rVV10 run on C₂H₆Br₅SeTa in No. 36, (100)-plane biaxial strain: +1.6%, cell clamped out of plane (remark: doubtful) finished: average electron effective mass = 4.11 m_0
PET-OMat-S (machine-learned potential) run on Ba₃Sc₂Cr₂As₂O₅ in No. 139 finished: elastic tensor component C44 = 41.08 GPa, VRH Poisson's ratio = 0.310, polycrystalline P-wave velocity = 5.112 km/s, transverse acoustic velocity vT in polycrystalline form = 2.680 km/s, ΘD (elastic) = 339.9 K
r²SCAN run on Ni₂Ti₃O₈ in No. 12 finished: directionally averaged hole effective mass (harmonic mean) = 1.180 m_0, largest on-site spin moment = 1.655 Bohr magnetons
HSE06 run on Mo2O2ICl7 in P1 finished: calculated direct gap Eg,dir = 1.250 eV
LDA run on Nb₄CrOsB₄ in No. 83 finished: volume per atom = 11 Å³ per atom
PBEsol run on BaCdBiF in P4/nmm (remark: doubtful: the gap is so narrow that the bands may be inverted) finished: average electron effective mass = 0.16 m_0
PBEsol run on Mo2RhAl in P4/mmm, on the lattice of Mo2RhCo finished: incompressibility = 328 GPa
rSCAN run on MgFeIrSn in F-43m finished: volume per atom = 16 Å³ per atom
PBEsol run on scheelite-type samarium(III) arsenate, -0.8% (001) biaxial strain finished: strain along the (001) plane normal = 0.747 %
r²SCAN run on Sc₄In₃N₇ in No. 139, I4/mmm site ordering, fraction of unlike pairs = 57% finished: volume per atom = 12 Å³ per atom
SevenNet-0 (machine-learned potential) run on Hf₆CN₂ in No. 162 (remark: without LO-TO splitting) finished: highest-frequency Γ mode without LO–TO splitting = 534 cm⁻¹
MACE-MPA-0 (machine-learned potential) run on Nb₂Rh₂In in No. 139 (remark: without LO-TO splitting) finished: highest-frequency Γ mode without LO–TO splitting = 205 cm⁻¹
HSE06 run on La₂Au₆Si in No. 164 finished: calculated Eg = 0.0 eV
PBEsol run on Au₂AlBSe₄ in No. 82 finished: volume per atom = 21 Å³ per atom
SevenNet-l3i5 (machine-learned potential) run on LuCu6Se8 in Fm-3m finished: incompressibility = 49 GPa
PBEsol+DMFT run on HfTiMn₃Ge₄ in No. 42 finished: largest local d moment surviving at long times in the paramagnet = 1.893 Bohr magnetons, largest instantaneous d-shell moment m_inst = 2.578 Bohr magnetons
SCAN+rVV10 run on CdMgS2 in I-42d finished: enthalpy of formation = -1.2 eV atom⁻¹
HSE06+D3 run on Zr₃PtS₆Se₂ in No. 156, (0001)-plane biaxial strain: -4.5%, cell clamped out of plane finished: calculated direct gap Eg,dir = 1.708 eV, energy relative to the unstrained structure = 55.13 meV atom⁻¹, avg. in-plane stress (+ = tension) = -9.152 GPa
PBEsol run on Li₄RuO₄ in No. 87 finished: transverse acoustic velocity vT in polycrystalline form = 2.881 km/s, ΘD (elastic) = 444.7 K
PBEsol+DMFT run on CrV₂Te₄ in No. 8 finished: largest local d moment surviving at long times in the paramagnet = 3.370 Bohr magnetons, largest instantaneous d-shell moment m_inst = 3.608 Bohr magnetons
SevenNet-0 (machine-learned potential) run on Ba2AuO2F in R-3m finished: volume per atom = 24 Å³ per atom
r²SCAN run on Y4Al5Zn in Amm2, -0.5% uniaxial strain along [100] finished: a = 4.451 angstrom, lattice parameter b = 3.683 angstrom, unit-cell parameter c = 27.18 angstrom, mass density = 4.144 g cm⁻³, mean distance to the closest neighbouring atom = 2.796 angstrom, smallest first-neighbour distance of aluminum = 2.535 angstrom
SevenNet-0 (machine-learned potential) run on RuNi3Co3Al in R3m finished: polycrystalline shear modulus in the Voigt-Reuss-Hill approximation = 36.66 GPa, Hill-averaged Young's modulus = 102.7 GPa, elastic tensor component C11 = 293.6 GPa, elastic tensor component C12 = 137.2 GPa, elastic tensor component C13 = 90.30 GPa, elastic tensor component C33 = 340.1 GPa
vdW-DF2 run on C₁₆H₄Br₄N₄ in No. 2, (100)-plane biaxial strain: +3.6%, cell clamped out of plane finished: average electron effective mass = 3.46 m_0